Computed values

## α-Al₂O₃(0001) hydroxylated to 15.3 bridging OH/nm², reaction O-H* + GeBr4 → O-GeBr3* + HBr (first ligand exchange), simulation cell of area 1.37 nm²
r2SCAN+rVV10 results
final length of the Ge-O bond formed in the reaction: 1.72 Å

## Ge(111) with every top Ge atom bearing a single F, etch step (*Ge)3GeF + H2O(g) → (*Ge)2GeF(OH) + *GeH (H2O breaking the Ge-Ge back bond), cell area 1.25 nm²
r2SCAN+rVV10 results
product-state length of the new Ge-O bond: 1.77 Å
product-state length of the new Ge-H bond: 1.54 Å